DFT results

Compound	Symmetry	Functional	Magnetic moment per atom [μB per atom]
pyrite-type MnTe2	-	r²SCAN+rVV10	0.00
KZnGa3P4	P3m1	PBEsol	0.00
CaPd3B	R3m	r2SCAN	0.00
Mg3Be2P2S2	P-3m1	HSE06+D3	0.00